DFT results

PBEsol on r²SCAN+rVV10 geometries gives rutile-phase TiO₂ containing 1 Y and 1 P in place of Ti atoms per 16 formula units (lowest-energy configuration found, relaxed to zero stress, space group P1, parent rutile axes with a ≤ b) (remark: not checked against measurements; the rutile cell can't hold a distortion that may lower it) a mean Born dynamical charge of phosphorus in the a direction of 4.34 e, a mean phosphorus dynamical effective charge along the b axis of 3.99 e, a Born effective charge along c averaged over all P ions of 4.26 e, a mean Born dynamical charge of oxygen in the a direction of -2.72 e, a mean oxygen dynamical effective charge along the b axis of -2.75 e and a Born effective charge along c averaged over all O ions of -3.36 e.